Simulation summary

Zr$_3$Pt$_3$GeSi$_2$ in Imm2; GLLB-SC; orientationally averaged effective hole mass (harmonic average): 0.435 m_e
Sr$_2$HfO$_3$F$_2$ in P4/nmm; DFT (PBEsol); orientationally averaged effective hole mass (harmonic average): 1.605 m_e
CaAg2Te2 in P-3m1; r2SCAN meta-GGA; orientationally averaged effective hole mass (harmonic average): 0.290 m_e
Cs$_2$ScAlTe$_4$ in C2; r2SCAN+D3(BJ); orientationally averaged effective hole mass (harmonic average): 0.983 m_e; highest zone-center phonon frequency of the computed cell: 341.8 cm-1
In$_4$AlPAs$_4$ in Imm2; r2SCAN+D4; orientationally averaged effective hole mass (harmonic average): 0.129 m_e
CuHg$_2$GaTe$_3$S in Cm; HSEsol; orientationally averaged effective hole mass (harmonic average): 0.141 m_e; mixing enthalpy with respect to I$\bar{4}$2m CuHg$_2$GaTe$_4$ and I$\bar{4}$2m CuHg$_2$GaS$_4$: 20.86 meV atom⁻¹
Zn$_2$AsI in I$\bar{4}$2d; vdW-DF-C09; orientationally averaged effective hole mass (harmonic average): 0.239 m_e; highest zone-center phonon frequency of the computed cell: 314.5 cm-1
CaMg$_2$BiAs in P3m1; TASK; orientationally averaged effective hole mass (harmonic average): 0.294 m_e
RaGaO6I in P312; DFT (PBEsol); orientationally averaged effective hole mass (harmonic average): 2.013 m_e; polycrystalline shear modulus in the Voigt-Reuss-Hill approximation: 40.26 GPa; aggregate Young's modulus Y (VRH): 105.4 GPa; second-order elastic constant C$_{11}$: 182.2 GPa; second-order elastic constant C$_{12}$: 84.79 GPa
Hg$_2$Cd$_2$S$_3$Se in P3m1; TASK; orientationally averaged effective hole mass (harmonic average): 0.323 m_e
MgHgO$_2$ in R$\bar{3}$m; r2SCAN meta-GGA; orientationally averaged effective hole mass (harmonic average): 1.345 m_e
BeCdSnSiP$_4$ in I$\bar{4}$; DFT-LDA; orientationally averaged effective hole mass (harmonic average): 0.227 m_e